Simulation summary

When an ordered monolayer of the carboxylic acid C13H23F3O2 (R-COOH → RCOO* + H*, R = 12,12,12-trifluorododecyl, H* on a surface anion) on pristine (10-10) surface of wurtzite ZnO is calculated with rev-vdW-DF2 (remark: not checked against measurements; a small difference, which magnifies errors), the reaction energy per added molecule (on going from 2.39 to 2.98 per nm², negative if favourable) is -3.5 eV and the reaction energy per added molecule (on going from 2.98 to 3.98 per nm², negative if favourable) is -2.2 eV.